{"compound": "gas-phase dissociation Co(MeCp)(C4H6)⁻ (rearranged) → Co(MeCp)⁻ + 1,3-C4H6", "system": "ligand: butadiene", "method": "ωB97M-V//ωB97X-D3(BJ)", "remark": "not checked against measurements; the double hybrid and the other functionals disagree; a ground state's spin is unsure", "D(0 K) [eV]": 1.85}
{"compound": "beta-SiC", "system": "point defect Ca(C), defect charge +2, Ca in a relaxed off-site position, scattering by free carriers excluded, 1e20 defects per cm³", "method": "r²SCAN + T-matrix and Boltzmann transport", "remark": "this method missed its lab check on dopants that give free carriers; the defect's scattering is probably a little low; may not be converged in the phonon mesh", "lattice contribution to the thermal conductivity at 200 K [W m-1 K-1]": 269, "lattice contribution to the thermal conductivity at 400 K [W m-1 K-1]": 151, "lattice contribution to the thermal conductivity at 600 K [W m-1 K-1]": 110}
{"compound": "hydroxylated monoclinic ZrO₂(-111) (bridging OH density 4.5 nm⁻²)", "system": "band of the bend of OH bonded to Hf and two Zr (the lower in wavenumber of 2 such; one mode per cell) at the reacting site after the step O-HfCl3* + H2O → O-HfCl2(OH)* + HCl (earlier: HfCl4 binds at O-H and loses Cl as HCl), A_cell = 1.3 nm²", "method": "r²SCAN+rVV10", "remark": "such values missed their lab check in r2SCAN+rVV10; the product may have lower forms", "harmonic vibrational wavenumber ν̃ [cm^-1]": 620}
{"compound": "amorphous GeSe2", "system": "reaction Ge-Se + HF → Ge-F + H-Se of one molecule with one Ge-Se bond, at one 2.56 Å bond picked for a low transition state, with the attacked Ge bonded to 2 Se, and the leaving Se to 2 Ge at an angle of 111° to the bond, at the transition state", "method": "r²SCAN+rVV10", "remark": "a learned potential made the glass; other bonds change too", "Bader atomic charge Q of the attacked germanium centre [e]": 0.78, "Bader charge on the leaving Se atom [e]": -0.61, "AIM charge on the fluorine atom from the reactant molecule [e]": -0.81, "AIM charge on the hydrogen atom being transferred [e]": 0.67}
{"compound": "the reaction SiH4* → SiH3* + H* on Ru/Si-terminated CsCl-type RuSi(110) precovered with 8.2 Cl per nm²", "system": "0.97 nm² cell", "method": "harmonic transition-state theory on optB88-vdW//rev-vdW-DF2", "remark": "the same calculation in rev-vdW-DF2 missed its lab check on clean surfaces' barriers; the layer has a lower arrangement that the search missed; the surface itself rearranges; the layer rearranges into a higher form than its reference, and a lower one may exist; the search may have missed a lower arrangement of the layer; any barrier to entering the layer is left out", "base-10 logarithm of the reaction probability per incident gas molecule at 300 °C, if not blocked by the layer": -0.4}
{"compound": "SrF₂ surface with (111) orientation", "system": "reaction SrBr* + F* + HBr(g) → SrBr2* + HF(g) at a top Sr atom (originally bonded to 7 F), A = 1.29 nm² per surface cell", "method": "r²SCAN+rVV10", "remark": "not checked against measurements; a state may be metastable", "reaction energy of the ligand's uptake [eV]": -0.16}
{"compound": "non-crystalline In-Zn oxide of metal composition In:Zn = 1:2", "system": "Zn atom (bonded to 4 O; 2.50 Å from the defect) at interstitial H (charge +1; as a hydroxyl; nearest metals Zn at 2.3 Å, Zn at 2.5 Å, Zn at 2.5 Å, In at 2.6 Å and Zn at 2.7 Å)", "method": "r²SCAN", "remark": "such values missed their lab check; a learned potential made the glass", "zinc-67 quadrupolar coupling C_Q [MHz]": 27.3, "EFG asymmetry parameter η": 0.38}
{"compound": "amorphous In-Zn oxide (In:Zn = 1:1)", "system": "O atom (neighbours Zn at 1.93 Å (which has 4 O), Zn at 2.05 Å (5 O), Zn at 2.05 Å (6 O), In at 2.12 Å (6 O)), defect-free, quenched sample 6, 1 eV broadening, energy scale calibrated to ZnO's measured peak", "method": "LAK with a full core hole on r²SCAN geometries", "remark": "such values missed their lab check; a learned potential made the glass", "rising-edge energy at 0.25 Mb in the O K-edge absorption spectrum [eV]": 531.98, "centre of gravity of the oxygen K-edge X-ray absorption spectrum over 528–548 eV [eV]": 538.60, "oxygen K-edge absorption peak energy (1st of 2 peaks) [eV]": 534.9, "O K-edge XAS peak position (peak 2 of 2) [eV]": 538.2}
{"compound": "hydroxylated wurtzite ZnO(0001) (5.6 bridging OH/nm²)", "system": "F atom (bonded to Cl) of intact adsorbed ClF3, 0.92 nm⁻² coverage", "method": "PBEsol ΔSCF on r²SCAN+rVV10 geometries", "remark": "its lab check passed, but had no case like this; the slab has an unscreened polarization field; partly dissociated, with a bond stretched by over 18%; the slab's own field lowers the top's lines by roughly 0.2 eV against the substrate's; at best metastable, as a reacted form is lower; a bond of the surface opens; less sure, as electrons probably drifted into a level that the hole pulls down", "BE(F 1s) relative to E_vac of the surface prior to adsorption (single-line experimental calibration) [eV]": 688.26}
{"compound": "non-crystalline Ga-Zn oxide of metal composition Ga:Zn = 1:2", "system": "O atom (bonded to 1 Ga and 3 Zn; 2.99 Å from the defect) at interstitial H (charge -1; as a hydroxyl; nearest metals Zn at 2.2 Å, Zn at 2.4 Å, Zn at 2.4 Å, Zn at 2.5 Å and Zn at 2.6 Å)", "method": "r²SCAN", "remark": "such values missed their lab check; a learned potential made the glass; metals trap two of the electrons, and in HSE06 such forms are almost never as stable as charge +1; includes a lasting rearrangement of the glass", "¹⁷O quadrupolar coupling constant C_Q [MHz]": -2.18, "EFG asymmetry parameter η": 0.49}
{"compound": "diffusion of the pair of substitutional Mg and a vacancy on Al sites along the coincidence interface of Al3Sc(111) with O-terminated α-quartz SiO2(0001)", "system": "coincidence-site match of 3:4 surface cells, θ = 30°, SiO₂ strain 1.7%, 1.7%", "method": "PBEsol", "remark": "the same calculation in r2SCAN missed its lab check; an idealized interface; a lower structure may exist", "segregation energy referenced to the identical defect in bulk Al₃Sc (negative values favor segregation) [eV]": -3.01}
{"compound": "bare Co(0001)", "system": "surface Co atom (bonded to 9 Co, and to I of the adsorbate; level with the adsorbate-free surface's top heavy atom; one of 3 alike) beside reacted HI (split into I (on Co) and H (on Co)), coverage 1.19 per nm²", "method": "r²SCAN ΔSCF on r²SCAN+rVV10 geometries", "remark": "its lab check passed, but had no case like this; its calibration, in a metal, may not carry over; other products may be lower; about the mean of a spin-split line", "EB(Co 2p3/2) (EF = 0, calibrated to one experimental line) [eV]": 778.27}
{"compound": "single Cr atom on suspended 1H-MoS₂ monolayer with a nearest opposite-face pair of S vacancies at 4% biaxial tension", "system": "landing site, 79 atoms in the sheet supercell", "method": "HSE06+rVV10 on r²SCAN+rVV10 geometries", "ε_HOMO relative to E_vac on the atom's side [eV]": -5.89, "ε_LUMO relative to E_vac on the atom's side [eV]": -4.78}
{"compound": "reaction TiCp2(NH)* → TiCp(NH)* + (Cp)* on N/Ti-terminated TiN(100)", "method": "optB88-vdW//rev-vdW-DF2", "remark": "this method puts whole depositions too far uphill", "reaction energy for separately adsorbed reactants and products [eV]": 0.18}
{"compound": "amorphous CaMgSi2O6", "system": "one H2 molecule, at one cell's bottleneck, in a ring of 2 Ca, 1 Mg, 4 Si and 7 O atoms, centred 1.47 Å from the nearest atom of the undisturbed glass, closest contact H to O 1.75 Å", "method": "transition-state theory on r²SCAN+rVV10", "remark": "not checked against measurements; a learned potential made the glass; bonds of the glass change; uncertain by an order of magnitude or more; a real film may be far more permeable", "base-10 logarithm of the gas permeability of that cell in mol/(m·s·Pa) at 25 °C in the dilute limit": -31.9, "base-10 logarithm of the gas permeability of that cell in mol/(m·s·Pa) at 200 °C in the dilute limit": -25.2, "base-10 logarithm of the gas permeability of that cell in mol/(m·s·Pa) at 400 °C in the dilute limit": -21.8, "base-10 logarithm of the gas permeability of that cell in mol/(m·s·Pa) at 900 °C in the dilute limit": -18.3}
{"compound": "dissociation step *CHCN → *CH + *CN on the (110) facet of CoSi₂ terminated by both Co and Si", "method": "RPBE//rev-vdW-DF2", "remark": "the barrier may be too low, as DFT didn't follow the whole path", "transition-state energy relative to the adsorbed reactant [eV]": 1.20}